Computed values

Formula & Symmetry & Theory & Mean Nb–neighbor distance (8 nearest neighbors) [Å] \\
\hline
Al$_{3}$Cu$_{3}$NbNi$_{3}$Ti$_{2}$ & Imm2 & r2SCAN & 2.604 \\
NbTa$_{4}$W$_{5}$ & Cmmm & r2SCAN & 2.803 \\